Computed values

compound, space group, case, theory, remark, result
m-ZrO₂, -, "Nb at the Zr position, charge 0, spin 1/2, about C1 symmetry, nucleus: Nb with 7 O at 2.00 to 2.27 Å, part of the defect and with the most spin", DD-PBE0 on HSE06 geometries, "transition-metal guests' couplings missed their lab check; the orbital term is left out, and may be large", dipolar ⁹³Nb hyperfine coupling T (A∥ = A_iso + 2T) 111 MHz
vacancy on the Si site near the SiO₂-on-4H-SiC(11̄00) interface, -, "1.1 Å into the 4H-SiC from interface 2, at a site bonded to 3 C + 1 O", HSE06 hybrid DFT, one site in one model; the defect moves or rebonds away from this site, "net spin magnetic moment in charge state 0 2 μ_B; shortest O–C separation across the vacancy, charge state 0 1.38 Å; largest atomic Hirshfeld spin population, on C, charge state 0 0.49 μ_B"
a-Ta₂O₅ functionalized with OH at 4.7 groups/nm², -, "C atom (bonded to 3 H and N; one of 2 alike) of intact adsorbed SiMe3(NMe2), coverage 0.79 per nm²", r2SCAN ΔSCF on r2SCAN+rVV10 geometries, "not checked against measurements; one small patch, and a learned potential made the glass; the surface is metastable, as it has a lower form; at best metastable, as a reacted form is lower", XPS chemical shift of C 1s with respect to C bonded to 3 H and one N in gaseous (dimethylamino)trimethylsilane -1.37 eV; initial-state C 1s binding-energy shift vs. C bound to 3 H and N in gas-phase (dimethylamino)trimethylsilane (DMATMS) 0.09 eV; C 1s final-state shift relative to C bonded to 3 H and N in gas-phase DMATMS -1.46 eV
the gas-phase abstraction MoF5 + SiCl3 → MoF4 + SiCl3F, -, -, CCSD(T)//ωB97X-D3(BJ), the same calculation in ωB97M-V missed its lab check on transition metals' reaction enthalpies, ΔH_rxn at 298 K -261.7 kJ/mol
bixbyite In₂O₃, #206, "W–vacancy complex (W_In–V_In), charge +1, spin 1/2, on the In site with 6 O at a mean 2.18 Å and the In site with 6 O at a mean 2.19 Å, about C1 symmetry, nucleus: O with 3 In at 2.16 to 2.30 Å, with the most spin", DD-PBE0 on HSE06 geometries, this charge is never the stable one, ¹⁷O isotropic hyperfine coupling constant -43.1 MHz; ¹⁷O dipolar hyperfine coupling T (A∥ = a_iso + 2T) -128 MHz; ¹⁷O quadrupole coupling constant -14.2 MHz; net unpaired spin inside the atomic Voronoi polyhedron 0.884 electrons
bare (111)-oriented platinum surface, -, "Cl atom (bonded to Mo, and to Pt of the surface; Cl-Mo 2.37 Å, Cl-surface Pt 2.53 Å) of intact adsorbed MoO2Cl2, coverage 0.94 per nm²", r2SCAN+rVV10, "partly dissociated, with a bond stretched by over 18%", "height along the surface normal, measured from the adsorbate-free slab's topmost heavy atom 2.6 Å"
m-HfO₂(001) on a-SiO₂, -, O atom (bonded to 1 H at 0.97 Å and 2 Si at 1.71 to 1.76 Å; bonded to the added H; 2.4 Å into the amorphous SiO2 from the interface) at interstitial H (charge +1; 3.3 Å into the amorphous SiO2 from the interface) in a stack, HSE06 ΔSCF, atoms' shifts narrowly missed their lab check; one small model of the interface, O 1s CLS vs. the same atom with the defect absent 4.06 eV
the reaction CH3CH2CH2N(CH3)CH3* → CH3CHCH2N(CH3)CH3* + H* on Ni/Si-terminated NiSi(010) (axes b < a < c), -, -, harmonic transition-state theory on rev-vdW-DF2, this method missed its lab check on barriers, "log10 k_fwd (s⁻¹) at 200 °C 3.5; log10 k_fwd (s⁻¹) at 300 °C 5.0; log10 k_fwd (s⁻¹) at 400 °C 6.1; log10 kb (s⁻¹ per site, unit coverages) at 300 °C -0.4; log10 of the reaction probability per gas-surface collision at 300 °C -2.5"
Cu2Al3, P-3m1, "free-standing 1.23 nm thick (11-20) film, 6 atomic layers, 300 K, current along [1-100]", r2SCAN meta-GGA, not checked against measurements, width-normalized ballistic conductance at ΔEF = -0.2 eV 9.01 G₀/nm; width-normalized ballistic conductance at ΔEF = -0.1 eV 7.92 G₀/nm; width-normalized ballistic conductance at ΔEF = +0.1 eV 8.07 G₀/nm; width-normalized ballistic conductance at ΔEF = +0.2 eV 9.09 G₀/nm
gas-phase reaction MoOF₄ + H₂O₂ → MoO(OOH)F₃ + HF, -, -, transition-state theory with Eckart tunneling on r2SCAN-D4//ωB97X-D3(BJ), the same calculation in ωB97M-V missed its lab check on rates, log₁₀ of the rate coefficient in cm³ molecule⁻¹ s⁻¹ at 100 °C in the high-pressure limit -17.1; log₁₀ of the rate coefficient in cm³ molecule⁻¹ s⁻¹ at 200 °C in the high-pressure limit -16.4; log₁₀ of the rate coefficient in cm³ molecule⁻¹ s⁻¹ at 300 °C in the high-pressure limit -15.9; log₁₀ of the rate coefficient in cm³ molecule⁻¹ s⁻¹ at 400 °C in the high-pressure limit -15.5
"Ti diffusion along the symmetrical [11̄0] tilt boundary (Σ = 3, (111) boundary plane) in face-centred cubic Rh", -, -, DFT (PBEsol), the same calculation in r2SCAN missed its lab check, "Ea along [11̄0], with any defect formation energy included 3.63 eV; Ea along [112̄], with any defect formation energy included 3.63 eV; activation energy difference relative to bulk diffusion, along the easiest direction -0.44 eV; activation energy in the easiest direction minus the bulk value, plus the segregation energy -0.54 eV"
bare rutile SnO₂(110), -, "ordered monolayer of the sulfonic acid C18H38O3S (R-SO3H → RSO3* + H*, R = octadecyl, H* on a surface anion), 3.11 molecules per nm², 2 per cell", optB88-vdW on rev-vdW-DF2 geometries, this kind of calculation missed its lab check; sensitive to the slab's thickness; such changes were mostly too negative, coating-induced work function change Δφ from the vacuum level shift under flat-band conditions -1.26 eV